First-principles data

- trigonal AlBGa2N4 [P3m1, trigonal]: DFT (LDA) hole mass (harmonic mean over directions) 0.643 m_e
- tetragonal InMg2Zr [P4/mmm, tetragonal]: DFT (PBEsol) (remark: without LO-TO splitting) top optical phonon 274 cm-1
- cubic Au7V [Fm-3m, cubic]: DFT (r2SCAN) (remark: without LO-TO splitting) top optical phonon 173 cm-1
- orthorhombic HfO8Si2Sn [Cmm2, orthorhombic]: DFT (LDA) hole mass (harmonic mean over directions) 1.763 m_e